compound & case & theory & remark & energy relative to AbA BaaB stacking [meV per unit cell] & vertical distance between the nearest atomic planes of adjacent layers [Å] \\
\hline
antiparallel bilayer of GaSe-type AlS on H-MoTe2 in AbA CbbC stacking & stacking notation starts at the bottom, capitals mark anions, common in-plane lattice imposed on the layers & optB86b-vdW & not checked against measurements; sensitive to the choice of valence shells & 13.66 & 3.417 \\